Calculated properties

formula, space group, case, method, remark, result
CoSi2, Fm-3m, Pd on Co's site, PBEsol, not checked against measurements, "formation energy above that of the most favorable Pd site, at the Co-rich extreme where the formation energy of a native defect falls to zero 0.00 eV; formation energy above that of the most favorable Pd site, at the Si-rich extreme where the formation energy of a native defect falls to zero 0.00 eV; formation energy relative to the most stable Pd site, at the midpoint of the chemical potential range 0.00 eV"
Al3Sc, Pm-3m, Pd on Al's site, PBEsol, not checked against measurements, "formation energy above that of the most favorable Pd site, at the Al-rich extreme where the formation energy of a native defect falls to zero 0.13 eV; formation energy above that of the most favorable Pd site, at the Sc-rich extreme where the formation energy of a native defect falls to zero 0.00 eV; formation energy relative to the most stable Pd site, at the midpoint of the chemical potential range 0.00 eV"
RuAl, Pm3̄m, Pd atom occupying a Ru lattice site (Pd_Ru), RPBE, not checked against measurements, "formation energy above that of the most favorable Pd site, at the Ru-rich extreme where the formation energy of a native defect falls to zero 0.00 eV; formation energy above that of the most favorable Pd site, at the Al-rich extreme where the formation energy of a native defect falls to zero 0.00 eV; formation energy relative to the most stable Pd site, at the midpoint of the chemical potential range 0.00 eV"
MoSi2, I4/mmm, Pd on Mo's site, r2SCAN, not checked against measurements, "formation energy above that of the most favorable Pd site, at the Mo-rich extreme where the formation energy of a native defect falls to zero 3.67 eV; formation energy above that of the most favorable Pd site, at the Si-rich extreme where the formation energy of a native defect falls to zero 0.00 eV; formation energy relative to the most stable Pd site, at the midpoint of the chemical potential range 0.00 eV"